DFT results

[GGA-PBE] Co₂Rh₂Ru [I4/mmm] (remark: doubtful: it includes the strain energy of another functional's geometry): formation energy = 0.07 eV/atom
[GGA-PBE] MoS₈Sn₃ [R3̄m]: lattice constant a = 7.500 Å, lattice constant c = 17.77 Å, density = 4.078 g/cm³, mean distance to the nearest neighbour = 2.511 Å, shortest distance from Sn to its first shell of neighbours = 2.617 Å, longest distance from Sn to its first shell of neighbours = 2.629 Å
[PET-OMat-S (machine-learned potential)] AlGa₅P₅Sb [P3m1], keeping the Ga₅AlAs₅Sb lattice: bulk modulus = 40 GPa
[TASK] AlGaO₃ [R3m], (112̄0) in-plane biaxial strain of +1.6%, no out-of-plane cell relaxation: hole mass (harmonic mean over directions) = 0.917 m_e
[DFT-LDA] CuO₂Pb, two-dimensional crystal: lowest optical phonon at the zone centre (negative if imaginary) = 140.4 cm⁻¹
[GGA-PBEsol] Cu₂SSe [P3m1]: density of states within about 0.4 eV of the Fermi level = 0.337 states/eV per atom
[PET-MAD-S 1.6 (machine-learned potential)] TaP [I41md]: elastic constant C44 = 96.96 GPa, Poisson's ratio (Hill average) = 0.258, longitudinal speed of sound in a polycrystal = 5.170 km/s, transverse speed of sound in a polycrystal = 2.954 km/s, elastic Debye temperature = 390.5 K
[GGA-PBEsol] Na₆O₈VW [P2]: mean distance from the V site to its 6 nearest neighbours = 1.992 Å
[PET-MAD-S 1.6+D3(BJ) (machine-learned potential)] Sb2SSeTe [R3m]: lowest optical phonon at the zone centre (negative if imaginary) = 43.43 cm⁻¹
[GGA-PBE] AlGa₂P₃ [P3m1]: elastic Debye temperature = 455.9 K
[DFT-LDA] Br₃Cl₅Zr₂ [P1], (001) in-plane biaxial strain of +2%, no out-of-plane cell relaxation: energy relative to the unstrained cell = 2.603 meV/atom, mean in-plane stress, positive in tension = 0.708 GPa
[GGA-PBEsol] AgAl₂Ti [P4/mmm]: lattice constant a = 4.072 Å, lattice constant c = 3.791 Å, density = 5.540 g/cm³, mean distance to the nearest neighbour = 2.782 Å
[PBE+D3] AlAs₄Ga₂In [P3m1]: formation energy = -0.34 eV/atom
[GFN1-xTB (tight binding)] MoS₄W [P6̄m2], (0001) in-plane biaxial strain of +1%, no out-of-plane cell relaxation (remark: doubtful: it relaxed to a cell whose proportions differ from the given one's by over 8%): lowest optical phonon at the zone centre (negative if imaginary) = 21.96 cm⁻¹
[GGA-PBE] BMgNi [P6₂22]: formation energy = -0.17 eV/atom
[PBE+D3(BJ)] PtSe₄V [C2/m], (100) in-plane biaxial strain of -2.4%, no out-of-plane cell relaxation: net magnetic moment = 0.20 μB/atom
[r2SCAN meta-GGA] Cd₂HgTe₄Zn [P3m1], P3m1-ordered, unlike-pair fraction 30%: volume = 33.6 Å³/atom
[HSE06@PBE] Ge₂Si [Imma], under +1.5% shear between [001] and [100]: theoretical smallest direct gap = 0.933 eV
[PBE+D3(BJ)] AsIn₂SbSeTe₅ [Pm], -2% (001) biaxial strain: volume = 28.2 Å³/atom
[PBE+D4] AlAs₂Ga₄InP₄ [Cm], -2% (100) biaxial strain (remark: doubtful): mean electron effective mass = 0.28 m_e
[GFN1-xTB (tight binding)] Si₃Sn [P3m1], +0.8% (0001) biaxial strain: energy relative to the unstrained cell = 1.146 meV/atom, mean in-plane stress, positive in tension = 1.026 GPa
[r2SCAN meta-GGA] Ni₆SbSe₂ [I4mm], keeping the Ni₆SbTe₂ lattice: density of states within about 0.2 eV of the Fermi level = 0.768 states/eV per atom
[GGA-PBEsol] GeMgO₃ [Cm], +1% [100] uniaxial strain, lateral dimensions fixed (remark: doubtful: the gap is so narrow that the bands may be inverted): hole mass (harmonic mean over directions) = 3.863 m_e
[GGA-PBE] Al7As4Sb3 [R3m], -3% biaxial strain in the (0001) plane: hole mass (harmonic mean over directions) = 0.263 m_e, energy relative to the unstrained cell = 20.08 meV/atom, mean in-plane stress, positive in tension = -4.219 GPa